monoclinic KBOF₂ (P2₁/c, no. 14), Va(O) center, site 4e at 0.14 0.24 0.63, in the growth that favours it most | r²SCAN with HSE06 band edges (remark: further charges may be stable) | ΔHf (EF = E_VBM + Eg/2): 1.44 eV
rhombohedral RbYS₂ (R3̄m, no. 166), Rb(Y) center, in the growth that favours it most | r²SCAN+rVV10 with HSE06 band edges (remark: further charges may be stable) | ΔHf (EF = E_VBM + Eg/2): 1.40 eV
wurtzite-kesterite Ag₂ZnSiS₄, Al(Zn) center, in the growth that favours it most | r²SCAN with HSE06 band edges | ΔHf (EF = E_VBM + Eg/2): 0.60 eV
ScIn(BO3)2 (R-3), interstitial O, in the growth that favours it most | r²SCAN with HSE06 band edges | ΔHf (EF = E_VBM + Eg/2): 2.96 eV
delafossite CuInO₂, Cuᵢ center, in the growth that favours it most | r²SCAN with HSE06 band edges | ΔHf (EF = E_VBM + Eg/2): 1.51 eV
M'-LuTaO₄ (P2/c, no. 13), Zr(Lu) center, in the growth that favours it most | r²SCAN with HSE06 band edges | ΔHf (EF = E_VBM + Eg/2): -1.23 eV
monoclinic AsP (C2/m, no. 12), C(P) center, in the growth that favours it most | r²SCAN+rVV10 with HSE06 band edges (remark: further charges may be stable) | ΔHf (EF = E_VBM + Eg/2): 2.24 eV
tetragonal AgCuCdSnSe₄ (I4̄, no. 82), Sb(Sn) center, in the growth that favours it most | r²SCAN+rVV10 with HSE06 band edges | ΔHf (EF = E_VBM + Eg/2): 0.62 eV
tetragonal Ba₃ZnON₂ (P4/mmm, no. 123), Li(Zn) center, in the growth that favours it most | r²SCAN with HSE06 band edges | ΔHf (EF = E_VBM + Eg/2): 1.44 eV
monoclinic ZrSnF₆ (P2/c, no. 13), Fᵢ center, in the growth that favours it most | r²SCAN+rVV10 with HSE06 band edges | ΔHf (EF = E_VBM + Eg/2): 1.06 eV
monoclinic BiSb₃Te₆ (Cm, no. 8), Bi(Sb) center, site 2a at 0.69 0 0.9, in the growth that favours it most | r²SCAN+rVV10 with HSE06 band edges | ΔHf (EF = E_VBM + Eg/2): -0.02 eV
orthorhombic CaGaO(BO₃) (Ccc2, no. 37), La(Ca) center, in the growth that favours it most | r²SCAN with HSE06 band edges | ΔHf (EF = E_VBM + Eg/2): -0.22 eV